Q: What does r2SCAN meta-GGA give for Ti$_2$Pt$_2$Co$_3$Cu [Pm]?
A: The mean distance from Cu to its 12 nearest neighbours is 2.632 Å and the mean distance from Co to its 12 nearest neighbours is 2.641 Å.

Task: estimate the r2SCAN meta-GGA result for TiPtCu$_2$ [P2$_1$/m].
Answer: mean distance from Cu to its 12 nearest neighbours 2.676 Å

Task: estimate the r2SCAN meta-GGA result for La$_2$Cu$_5$Au [Amm2].
Answer: mean distance from Cu to its 12 nearest neighbours 2.956 Å